Calculations on a substitutional Li impurity at the Al site (Li_Al) in alpha-aluminum trifluoride (R-3c, No. 167) with HSE06 hybrid DFT (remark: this charge state isn't settled) yield a distance from the Li atom to its nearest neighbour, F (charge +1) of 1.80 Å, a displacement of the Li atom from the lattice site (charge +1) of 0.10 Å, a distance from the Li atom to its nearest neighbour, F (charge 0) of 1.76 Å, a displacement of the Li atom from the lattice site (charge 0) of 0.35 Å, a distance from the Li atom to its nearest neighbour, F (charge -1) of 1.77 Å and a displacement of the Li atom from the lattice site (charge -1) of 0.31 Å.